Task: estimate the HSE06 result for an indium-for-zinc substitution (In$_\text{Zn}$) in AlZnAgF$_{6}$ [P$\bar{3}$1c] (remark: further charges may be stable).
Answer: (+/−) thermodynamic transition level above the valence band edge 3.25 eV and (+/−) thermodynamic transition level below the conduction band edge 1.39 eV

Q: What does r²SCAN give for the (0001) CuDyGe surface [P6$_{3}$mc] (terminated by Cu over Ge)?
A: The work function is 5.02 eV.

Task: estimate the HSE06 result for the magnesium–titanium complex (Mg$_\text{Al}$–Ti$_\text{Al}$) in alpha-aluminum(III) oxide.
Answer: binding energy for Fermi energy at the valence band edge (positive means attraction) -0.08 eV, binding energy for Fermi energy at mid-gap (positive means attraction) 0.57 eV, binding energy for Fermi energy at the conduction band edge (positive means attraction) -0.46 eV and binding energy for neutral pair from neutral constituents (positive means attraction) 3.95 eV

Q: What does r²SCAN give for the (1 3 1) Ca$_{5}$SrO$_{6}$ surface [C2/m] (terminated by Ca5SrO6 over Ca5SrO6)?
A: The outward shift δz of outer O atoms with respect to mid-slab is -0.06 Å, the outward shift δz of outer Ca atoms with respect to mid-slab is -0.06 Å and the outward shift δz of outer Sr atoms with respect to mid-slab is 0.13 Å.

Q: What does r²SCAN give for F$_\text{i}$ diffusion in wurtzite gallium mononitride (q=-1) (remark: this method missed its lab check)?
A: The diffusion barrier along [0 0 1] is 2.03 eV.

Q: What does r²SCAN give for the (0 0 1) Ga$_{6}$Sr$_{5}$O$_{14}$ surface [P2$_{1}$/c] (terminated by a half layer of Sr over Sr)?
A: The occupied surface-state level above the bulk VBM is 0.34 eV and the direction-averaged surface stress (tensile positive) is -1.2 N/m.

Task: estimate the r²SCAN with HSE06 band edges result for a vanadium-for-beryllium substitution in Be$_{2}$C (diberyllium carbide) [Fm$\bar{3}$m].
Answer: (3+/2+) thermodynamic transition level above the valence band edge 0.28 eV, (3+/2+) thermodynamic transition level below the conduction band edge 1.63 eV, (2+/+) thermodynamic transition level above the valence band edge 0.57 eV, (2+/+) thermodynamic transition level below the conduction band edge 1.34 eV, (+/0) thermodynamic transition level above the valence band edge 1.63 eV and (+/0) thermodynamic transition level below the conduction band edge 0.28 eV

Q: What does r²SCAN give for a neutral arsenic vacancy (V$_\text{As}$) in pyrite-type silicon diarsenide [Pa$\bar{3}$] (As-rich conditions)?
A: The ΔE$_{f}$ is 1.27 eV.

Q: What does r²SCAN+U give for FeBi$_{2}$O$_{6}$ [P4$_{2}$/mnm]?
A: The calculated energy band gap is 0.00 eV.

Task: estimate the r²SCAN+rVV10 with HSE06 band edges result for Te on S's site in AgInTeS [Cc] (in the growth that favours it most).
Answer: formation energy (E$_{F}$ = E$_{g}$/2) 0.00 eV

Task: estimate the r²SCAN result for the (1 0 1) BiEu$_{2}$S$_{4}$ surface [Pnma] (terminated by S over Bi and Eu).
Answer: work function 4.69 eV

Task: estimate the r²SCAN+rVV10 with HSE06 band edges result for a dysprosium-for-cadmium substitution (Dy$_\text{Cd}$) in Cd$_{3}$Se$_{2}$S [Cc] (Wyckoff position 4a (0, 0.08, 0)) (remark: 4f levels left out).
Answer: (+/0) thermodynamic transition level above the valence band edge 1.67 eV and (+/0) thermodynamic transition level below the conduction band edge 0.02 eV

Q: What does r²SCAN with HSE06 band edges give for a magnesium-for-yttrium substitution (Mg$_\text{Y}$) in YB$_{3}$O$_{6}$ (yttrium metaborate) [Ibam] (remark: further charges may be stable)?
A: The no. of unpaired e⁻ (charge 0) is 1 and the no. of unpaired e⁻ (charge -1) is 0.00.

Task: estimate the r²SCAN result for a neutral sulfur vacancy (V$_\text{S}$) in ScMn$_{3}$Mg$_{2}$S$_{8}$ [C2/m] (S-rich chemical potentials, position 4i, (x, y, z) = (0.24, 0, 0.22)).
Answer: ΔE$_{f}$ 0.87 eV

Task: estimate the r²SCAN result for the (0001) surface of Zr6MnGe2 [P-62m] (ending in Zr3Ge2 over Zr3Mn and, on the other side, ending in Zr3Mn over Zr3Ge2).
Answer: mean surface energy γ 1.74 J m⁻² and average of the principal surface stresses (mean of both faces, tension positive) 1.6 N/m

Q: What does r²SCAN+rVV10 with HSE06 band edges give for Se vacancy in Li2In2SiSe6 [Cc] (site 4a at 0.2 0.26 0.06) (remark: further charges may be stable)?
A: The (2+/0) thermodynamic transition level above the valence band edge is 0.80 eV and the (2+/0) thermodynamic transition level below the conduction band edge is 1.65 eV.